Simulation summary

Crystal & Case & Functional & Remark & EB(Hf 4f7/2) (adsorbate-free surface E_vac = 0, calibrated to one experimental line) [eV] \\
\hline
bare monoclinic HfO2(001) & surface Hf atom (bonded to 5 O, and to Cl of the adsorbate; 0.6 Å below the adsorbate-free surface's top heavy atom) beside intact adsorbed ZrCl4, coverage 0.95 per nm² & HSE06 ΔSCF on r2SCAN+rVV10 geometries & its lab check passed, but had no case like this; the surface is metastable, as it has a lower form; partly dissociated, with a bond stretched by over 18%; its calibration, in a metal, may not carry over; a bond of the surface opens; less sure for a transition metal in a compound & 22.33 \\